1. FeCu3C6N6 [P-31m, #162], -1.5% (11-20) biaxial strain: DFT (r2SCAN) (remark: doubtful: the cells may be in different spin or electronic states, so their differences needn't come from the stated change) density of states within about 0.4 eV of the Fermi energy 0.334 states/eV per atom, spin polarization near the Fermi level -60.47 %, largest atomic spin magnetic moment 0.637 μ_B, strain energy -1.324 meV/atom
2. Ag2HgSnTe4 [Amm2, #38]: PBEsol+D3(BJ) density of states within about 0.4 eV of the Fermi energy 0.357 states/eV per atom
3. MnFe5PtCo [Amm2], at 7.5 GPa: DFT-PBEsol density of states within about 0.2 eV of the Fermi energy 0.872 states/eV per atom, spin polarization near the Fermi level 10.47 %, largest atomic spin magnetic moment 2.665 μ_B
4. ordered Y2Si2.5Ge0.5 [C2/m, #12], +1% strain along [001], no Poisson relaxation: DFT (r2SCAN) density of states within about 0.2 eV of the Fermi energy 0.261 states/eV per atom, strain energy 0.858 meV/atom, σ_uniaxial (tensile > 0) 1.247 GPa